Simulation summary

Q: What does DFT-PBEsol give for vanadium nitride (VN) in Fm-3m, No. 225 (in tension along [111], other stresses relaxed) (remark: in r2SCAN the structure is unstable, or nearly so, even before it's strained)?
A: The true stress in tension at 1% strain is 3.70 GPa, the true stress in tension at 2.5% strain is 8.87 GPa, the true stress in tension at 5% strain is 16.6 GPa, the true stress in tension at 7.5% strain is 23.0 GPa, the true stress in tension at 10% strain is 28.0 GPa and the true stress in tension at 12.5% strain is 33.4 GPa.

Task: estimate the HSE06 ΔSCF on r2SCAN+rVV10 geometries result for a surface Ga atom (bonded to 3 As, and to O of the adsorbate; 0.4 Å below the adsorbate-free surface's top heavy atom) beside intact adsorbed RuO4 on clean (110)-oriented GaAs surface (coverage 0.74 per nm²) (remark: its lab check passed, but had no case like this; partly dissociated, with a bond stretched by over 18%; its calibration, in a metal, may not carry over; a bond of the surface opens).
Answer: Ga 2p3/2 binding energy (referenced to the vacuum level of the adsorbate-free surface, calibrated to one measured line) 1121.43 eV

Q: What does DFT (r2SCAN) give for an extra Ni atom in H-free amorphous silicon oxycarbide with 9% C (charge +1, mean over cells) (remark: the glass is a bond-switching model)?
A: The Bader charge on the nickel (Ni) atom at the migration transition state is 0.76 e, the transition-state total magnetic moment for migration is 1 μ_B, the NN distance of Ni (migration transition state, TS) is 1.93 angstrom and the host strain energy at the saddle point of the hop is 1.10 eV.

Q: What does RPBE give for N diffusion along the coincidence interface of Cu(111) with Ru(0001) (matched at 13:12 surface cells, rotated by 16.1°, Ru strained by -2.7% and -2.7%) (remark: the same calculation in r2SCAN missed its lab check; an idealized interface; metastable, as the host can rebuild around the defect)?
A: The relative energy of substitutional N, referenced to the most stable N state there is 0.67 eV.

Q: What does DD-PBE0 on HSE06 geometries give for a nitrogen substitutional on oxygen complexed with a hafnium substitutional on zirconium (NO–HfZr) in baddeleyite (zirconia) (charge +2, spin 1/2, on the O site with 3 Zr at a mean 2.09 Å, about C1 symmetry, nucleus: O with 1 Hf at 2.06 Å and 2 Zr at 2.08 to 2.13 Å, 2.71 Å from the atom with the most spin)?
A: The ¹⁷O A_iso is -8.30 MHz, the anisotropic part b of the ¹⁷O hyperfine interaction (A∥ = a_iso + 2b) is -4.57 MHz, the eQV_zz/h at the ¹⁷O nucleus is -0.94 MHz and the spin-up minus spin-down electron count in the atom's Voronoi cell is 0.026 electrons.

Q: What does DFT-PBEsol give for the band of the rock of GeH3 bonded to Ge (2 modes per cell) at the reacting site after the step GeH4(g) → GeH3* + H* (at two bonded surface atoms (bare Ge and bare Ge)) on otherwise H-covered Si(110) (1.3 nm² cell) (remark: not checked against measurements; the product may have lower forms)?
A: The IR band intensity per simulation cell (electric field along the surface normal) is 1.2 km/mol.

Q: What does RPBE//r2SCAN+rVV10 give for the etch step (*O)SiF3 + HF(g) + H2O(g) → *OH + H2O(g) + SiF4(g) (HF breaking the last Si-O back bond, with H2O as the proton's relay; once the site has reacted with 2 HF) on amorphous SiO2 with 4.1 F per nm² (at the Si that starts bonded to F at 1.56, F at 1.57, F at 1.57 and O at 1.60 Å, whose 1.60 Å bond breaks, 1.45 nm² cell) (remark: r2SCAN+rVV10 missed its lab check on barriers; a higher saddle may lie on the way; one patch of a glass that a learned potential made; one site of one small amorphous model; the saddle covers only part of the step; the saddle may be that of another motion; the surface is metastable, as it has a lower form)?
A: The activation energy from the adsorbed state is 1.59 eV, the barrier height relative to the separated reactants is 1.04 eV, the transition-state energy relative to the adsorbed products is 1.13 eV and the overall Ea (max. rise from any state to a later one, incl. desorption) is 1.59 eV.

Task: estimate the PBEsol on r2SCAN geometries result for an extra Ag atom in organosilicate glass (SiCOH) with one methyl group to each Si (mean over cells' lowest sites) (remark: not checked against measurements; the glass is a bond-switching model; charge or spin leaves the guest in some cells; inside a band).
Answer: ε(+2/+1) − Ev -1.11 eV

Task: estimate the rev-vdW-DF2 result for OH adsorbed on Ru/Si-terminated CsCl-type RuSi(110) precovered with 10.3 O per nm² (0.97 nm² cell) (remark: this method missed its lab check on clean surfaces; the surface itself rearranges; the layer rearranges into a lower form than its reference; may include a further rebuilding of the surface).
Answer: E_f (vs. H2O(g), H2(g)) -0.85 eV and adsorption energy penalty vs. the clean surface (positive = weaker binding) -0.44 eV

Task: estimate the optB88-vdW on rev-vdW-DF2 geometries result for an ordered monolayer of the sulfonic acid C8H18O3S (R-SO3H → RSO3* + H*, R = octyl, H* on a surface anion) on bare hexagonal La2O3(0001) (remark: not checked against measurements; a small difference, which magnifies errors; at one density or more, includes a rearrangement of the surface).
Answer: ΔE_rxn per additional molecule for a coverage change from 2.99 to 3.74 nm⁻² (exothermic if negative) -3.6 eV and ΔE_rxn per additional molecule for a coverage change from 3.74 to 4.99 nm⁻² (exothermic if negative) -0.6 eV

Q: What does hybrid DFT (HSE06) give for interstitial zinc near the interface between amorphous SiO2 and amorphous InGaZnO4 in model 2 (0.7 Å into the amorphous SiO2 from interface 1, bonded to 4 O at charge +2, bonded to 4 O at charge 0) (remark: one site in one model; one charge is only metastable; includes a wider rearrangement of the stack; this method missed its lab check; includes rebonding)?
A: The ε_vert(+1→+2) − E_VBM(a-InGaZnO4) is 0.91 eV, the energy gained by relaxing the defect in charge state +2 from the geometry of charge state +1 is 2.37 eV and the configuration coordinate displacement ΔQ for the +2/+1 transition is 15.1 amu^½ Å.

Task: estimate the r2SCAN+rVV10 result for an O atom (bonded to C) of intact adsorbed Co(CO)3(NO) on clean (0001) surface of ruthenium (coverage 0.99 per nm²) (remark: partly dissociated, with a bond stretched by over 18%).
Answer: bond distance R(O–C) 1.14 angstrom and vertical offset Δz from the highest non-H atom of the pre-adsorption surface 5.0 angstrom

Q: What does hybrid DFT (HSE06) give for a nickel substitutional on hafnium (NiHf) in hafnium oxide (HfO2) in P4_2/nmc, No. 137 (remark: less sure for a partly filled d or f shell; the host's gap may be too narrow; this method missed its lab check)?
A: The ε(-3/-4) − Ev is 5.61 eV and the Ec − ε(-3/-4) is 0.73 eV.

Task: estimate the ωB97M-V//ωB97X-D3(BJ) result for gaseous CoCl2(AsH3) (name: (arsine)dichlorocobalt).
Answer: change in anion energy upon optimization from the neutral structure to loosely bound fragments -0.20 eV

Task: estimate the rev-vdW-DF2 + harmonic transition-state theory result for inward migration of S at Al-terminated γ-TiAl(110) (indices of the four-atom cell, 1.5 S atoms/nm², from its most stable site up to 2.15 Å deep to that 2.15 to 5 Å deep) (remark: not checked against measurements; metastable, as a structure with a displaced host atom lies lower).
Answer: log10 of the rate coefficient in 1/s at 200 °C -11.6, log10 of the rate coefficient in 1/s at 300 °C -7.3 and log10 of the rate coefficient in 1/s at 400 °C -4.3

Task: estimate the LDA on PBEsol geometries result for randomly placed Nb atoms on Ir sites in Ir in Fm-3m (2.9 per 100 lattice sites).
Answer: electronic density of states at the Fermi energy, N(EF) 0.87 states/(eV atom)

Task: estimate the r2SCAN+rVV10 result for the ligand transfer F* + SiCl4 → Cl* + SiFCl3, which hands Cl to a top Ga atom (originally bonded to 5 F; already with 1 Cl in place of as many F) on fivefold site on the (01-12) surface of GaF3 (2.01 nm² cell) (remark: other bonds change too; the saddle covers only a later part of the step).
Answer: Bader charge of the reacting F atom at the transition state -0.86 e, Bader charge of the reacting Si atom at the transition state 3.02 e and Bader charge of the reacting Cl atom at the transition state -0.60 e

Q: What does DFT (r2SCAN) give for a substitutional sulfur dopant (SAu) in gold (Au) (remark: the same calculation in PBEsol missed its lab check)?
A: The relaxation volume is 3.1 Å3, the strain derivative of the formation energy under tensile biaxial strain in the (111) plane is -16 meV/%, the dE_f/dε for uniaxial stress ∥ [100] (ε > 0 in tension, min. over orientations) is -2 meV/% and the rate of change of the formation energy with uniaxial-stress tensile strain along [100], highest value over orientations is -2 meV/%.

Task: estimate the DFT (r2SCAN) result for the 12 O atoms (those within 4 Å of the defect) at interstitial H (charge -1; as H on metal; nearest metals Zn at 1.6 Å, In at 1.9 Å, Zn at 2.7 Å, Zn at 3.0 Å and Zn at 3.1 Å) in amorphous In-Zn-O with In:Zn = 1:3 (remark: not checked against measurements; a learned potential made the glass; usually not the lowest form at this charge; without the cell's charged background, about 0.2 eV higher per unit of positive charge).
Answer: average defect-induced change in the initial-state O 1s binding energy of the same atoms -0.12 eV

Task: estimate the PBE0-D3(BJ)//ωB97X-D3(BJ) result for the reaction of IrCl(CO)3 with H2O2 to form Ir(OOH)(CO)3 and HCl in the gas phase (remark: the same calculation in ωB97M-V missed its lab check on transition metals' reaction enthalpies).
Answer: ΔH of reaction at 298 K 73.5 kJ/mol

Task: estimate the unimolecular rate theory on ωB97M(2)//PBE0-D3(BJ) result for gaseous Al(CH3)Br2 (10 Pa in 100 Pa of N2) (remark: the same calculation in ωB97M-V missed its lab check on main-group rates).
Answer: log10(k_max / s⁻¹) for total one-step unimolecular decomposition at 100 °C, with k_max an upper bound -30.9 and log10(k_max / s⁻¹) for total one-step unimolecular decomposition at 200 °C, with k_max an upper bound -20.7

Q: What does PBEsol on r2SCAN geometries give for Ag on Ni's site in amorphous Ni50Ta50 (mean over sites) (remark: the same calculation in r2SCAN missed its lab check; a learned potential made the glass; only 2 sites gave a value; sites were chosen for an easy hop of the host's atom)?
A: The vacancy-hop activation energy relative to Ni self-diffusion (migration barrier difference minus binding energy) is -0.27 eV.

Task: estimate the TASK result for a single oxygen vacancy near the interface between (100)-oriented orthorhombic Hf0.5Zr0.5O2 and the amorphous Al2O3 beneath it (3.4 Å into the amorphous Al2O3 from interface 1, at a site bonded to 3 Al) (remark: one site in one model; a metastable level in HSE06; the defect moves or rebonds away from this site; a lower structure may be missing; the same calculation in HSE06 missed its lab check).
Answer: Fermi energy, from the orthorhombic Hf0.5Zr0.5O2 VBM, at which charge states +2 and +1 are equally stable 4.94 eV

Task: estimate the LAK on r2SCAN geometries result for an O atom (bonded to 4 Zn; 2.78 Å from the defect) at interstitial H (charge -1; as H on metal; nearest metals Zn at 1.9 Å, In at 1.9 Å, Zn at 1.9 Å, Zn at 3.2 Å and Zn at 3.2 Å) in amorphous In-Zn oxide (In:Zn = 1:2) (remark: such values missed their lab check; a learned potential made the glass; usually not the lowest form at this charge; includes a lasting rearrangement of the glass).
Answer: ¹⁷O QCC (C_Q) 2.40 MHz

Q: What does DFT (r2SCAN) give for Zr_Mg-doped MgZnO2 (Pmc21) at 12.5% site fraction, 2.6×10²¹ Zr/cm³ (ordered alloy, periodic array of neutral dopants, at the undoped r2SCAN lattice, site symmetry m, no spin-orbit coupling) (remark: not checked against measurements; the host is distorted throughout the cell; another form is close in energy, and other methods may prefer it; the conduction band edge is ill-defined)?
A: The doping-induced shift of the lowest level of the split conduction band edge is -0.575 eV, the CB-edge spectral weight in the lowest split level is 76 %, the doping-induced shift of the second-lowest level of the split conduction band edge is 1.451 eV and the Bloch spectral weight of the next-to-lowest level of the split CB edge is 17 %.

Q: What does HSE06-D3(BJ)//r2SCAN+rVV10 give for the etch step (*Ge)2(*GeI)GeI + H2O(g) → (*Ge)2(*GeI)Ge(OH) + HI(g) (H2O replacing I) on Ge(100)(2×1) with two I atoms per dimer (one on each Ge) (1.28 nm² cell) (remark: its k-points omit Γ, so the gap may be too wide)?
A: The E_LUMO − E_vac of the slab (after the step, any gaseous product desorbed) is -4.28 eV.

Task: estimate the binary-encounter-Bethe (BEB) theory on G0W0 levels//ωB97X-D3(BJ) result for gaseous Ca(OH) (name: hydroxocalcium) (remark: this method missed its lab check).
Answer: peak total electron-impact ionisation cross-section 6.97 Å²

Task: estimate the ωB97X-D3(BJ) result for the oxidative addition reaction CoCl2 + HI → CoHCl2I in the gas phase (remark: spin-contaminated; a species has a lower, rearranged form).
Answer: q(Co) (Hirshfeld, product) 0.21 e

Q: What does DFT (LDA) give for cation-codoped polar orthorhombic ZrO2 containing Ge (6.25% of cation sites) and Ti (6.25% of cation sites) (stress-free, one quasi-random Zr28Ge2Ti2O64 cell, lowest unconstrained path found for polarization reversal in 32 formula units) (remark: not checked against measurements; the polar phase is strongly distorted; the path passes a structure below both polar states)?
A: The ferroelectric switching barrier is 5.0 meV per formula unit.

Task: estimate the HSE06 on r2SCAN geometries result for an O atom (bonded to 2 Ga and 1 Zn; 2.80 Å from the defect) at an O vacancy (charge 0; the missing O was bonded to 3 Ga; nearest metals Ga at 1.5 Å, Ga at 1.6 Å, Ga at 2.2 Å, Ga at 3.1 Å and Zn at 3.5 Å) in amorphous Ga-Zn oxide (Ga:Zn = 5:1) (remark: such values missed their lab check; a learned potential made the glass).
Answer: ¹⁷O QCC (C_Q) 5.59 MHz

Q: What does r2SCAN+rVV10 give for the reaction Si-C + HBr → Si-Br + H-C of one molecule with one Si-C bond in H-free amorphous silicon oxycarbide with 9 at.% C (Si42C10O64 model) (at one 1.89 Å bond picked as typical, with the attacked Si bonded to 2 O and 2 C, and the leaving C to 4 Si at angles of 82°, 112° and 120° to the bond) (remark: not checked against measurements; the glass is a bond-switching model)?
A: The insertion energy of the intact molecule from the gas phase to a site beside the bond in the empty glass is -0.43 eV.

Task: estimate the LAK on r2SCAN geometries result for an H atom (of a hydroxyl; nearest O at 0.977 and 1.74 Å; its O has Zn at 1.92 Å (which has 3 O), Zn at 1.96 Å (4 O), Zn at 2.38 Å (6 O)) at interstitial H (charge -1; as a hydroxyl; nearest metals Zn at 2.4 Å, Zn at 2.5 Å, Ga at 2.6 Å, Ga at 2.7 Å and Zn at 2.7 Å) in amorphous Ga-Zn-O with Ga:Zn = 1:1 (remark: such values missed their lab check, which had only other elements; a learned potential made the glass; metals trap two of the electrons; includes a lasting rearrangement of the glass).
Answer: NQCC C_Q for ²H 0.247 MHz and EFG tensor asymmetry 0.04